Simulation summary

Crystal  System  Method  Remark  Result
gaseous SiH2F2  name: difluorosilane  r2SCAN-D4//ωB97X-D3(BJ)  not checked against measurements; the ion is at best metastable  anion vertical detachment energy 1.65 eV
monoclinic HfO2(-111) hydroxylated to 2.3 bridged and 2.3 terminal OH groups/nm²  O atom (bonded to Mo) of intact adsorbed MoOCl4, coverage 0.76 × 10¹⁴ cm⁻²  r2SCAN on r2SCAN+rVV10 geometries  partly dissociated, with a bond stretched by over 18%; a bond of the surface opens  Bader charge of O (ground state) -0.71 e
S_Mo in free-standing monolayer 2H-MoS2 under 2% biaxial tensile strain  -  HSE06  a charge is only barely stable; such values missed their lab check  transition level above valence band (+1/0) 0.09 eV; transition level below conduction band (+1/0) 1.66 eV; transition level relative to the vacuum level (+1/0) -6.19 eV
a-InGaZnO (In:Ga:Zn = 3:1:2)  O atom (bonded to 1 In, 1 Ga and 1 Zn at 1.80 to 2.12 Å), quenched structure 7, no defects  LAK on r2SCAN geometries  such values missed their lab check; a learned potential made the glass  quadrupole coupling C_Q of ¹⁷O 4.58 MHz
wurtzite AlN with Y on 16.7% of the cation sites, with the dopants confined to every second basal plane  stress-free, Al40Y8N48 cell  LDA  -  longitudinal sound speed along c at open circuit 9.21 km/s
C11b MoSi2(110) / C54 TiSi2(001) junction  listed from the bottom up, strained by up to 2.8%, close-packed rows parallel, with a the shortest axis and c the longest  LAK + Landauer transport  the same calculation in r2SCAN missed its lab check on sharp joins of pure metals; an idealized interface; sensitive to the cell, as the crystal has few channels  specific resistance 12.5 fΩ m²; mean electron reflection probability (incident from the lower MoSi2) 47.7 %; mean electron reflection probability (incident from the upper TiSi2) 90.1 %; Landauer conductance per area 0.05495 ×10¹⁵ S/m²
reaction 2 Ru(C6H6)(chd)(g) + 3 SiH3N(CH3)2(g) → Ru2Si3(s) + 2 C6H6(g) + 3 CH3NCH2(g) + 6 C2H2(g) + 8 H2(g)  chd: 1,3-cyclohexadiene  RPBE//rev-vdW-DF2  this method missed its lab check, putting depositions too far uphill  electronic reaction energy 11.13 eV; reaction free energy with each gas at 1 bar (200 °C) -0.03 eV; reaction free energy with each gas at 1 bar (300 °C) -2.01 eV; reaction free energy with each gas at 1 bar (400 °C) -4.01 eV
a-Al2O3 with OH coverage of 7.2 nm⁻²  O atom (bonded to C, and to Al of the surface) of intact adsorbed EtCOOH, coverage 0.90 × 10¹⁴ cm⁻²  HSE06 ΔSCF on r2SCAN+rVV10 geometries  not checked against measurements; one small patch, and a learned potential made the glass; the surface is metastable, as it has a lower form  core-level O 1s binding-energy shift (relative to O bonded to C in gaseous EtCOOH) 0.07 eV